DFT results

r2SCAN+rVV10 predicts that Ca2LaNiSr [P4/mmm, no. 123] (-0.75% biaxial strain in the (100) plane) has a computed band gap of 0.0 eV.

HISS predicts that Au4CuSi [P4/mmm, no. 123] has a computed band gap of 0.0 eV.

DFT-HSE06 gives SnPtS4 [Imma] a computed smallest direct gap of 1.995 eV.

DFT-HSE06 gives K2SnTe4Zn2 [C2/m, no. 12] a formation energy of -0.7 eV/atom.